Task: estimate the PBE+D4 result for a Li_i× center in Cl5 I1 Na6 (Cmmm, orthorhombic) (24-atom cell, from the pure elements) (remark: doubtful: it includes the strain energy of another functional's geometry).
Answer: formation energy 2.03 eV

Task: estimate the DFT (PBEsol) result for a H_i× center in N3 Ti2 Zr1 (P-3m1, trigonal) (24-atom cell, from the pure elements) (remark: doubtful: it includes the strain energy of another functional's geometry).
Answer: formation energy 1.59 eV